DFT results

compound  case  method  remark  ΔE_rxn (species adsorbed separately) [eV]
reaction Hhfac* → hfac* + H* on Ru(0001)  Hhfac: hexafluoroacetylacetone (enol), hfac: hexafluoroacetylacetonate  RPBE//rev-vdW-DF2  not checked against measurements  -0.37
c-[CCH(O)CHCHCHCH]* + O* → c-[CCH(O)CCHCHCH]* + OH* on Mo(111)  -  RPBE//rev-vdW-DF2  not checked against measurements  0.20